Computed values

GaAgSSe in Cc by PBEsol → energy of formation -0.46 eV/atom
NbLuO4 in I41/amd by MACE-MPA-0 (machine-learned potential) → energy of formation -3.20 eV/atom
Fe2DySiC in Cmcm by PBE → energy of formation -0.54 eV/atom
BiFeO2S in Pmm2 by rev-vdW-DF2 → energy of formation -0.77 eV/atom
TaAlO4 in Cmmm by PBE → energy of formation -2.89 eV/atom
SnSeTe in P3m1 by optB88-vdW (remark: doubtful: it includes the strain energy of another functional's geometry) → energy of formation -0.13 eV/atom
NbFeO4 in Cmmm by PBEsol (remark: not the ground state) → energy of formation -2.08 eV/atom
Zr2TiS4Se2 in P-3m1 by r2SCAN+rVV10 (remark: doubtful: it includes the strain energy of another functional's geometry) → energy of formation -1.62 eV/atom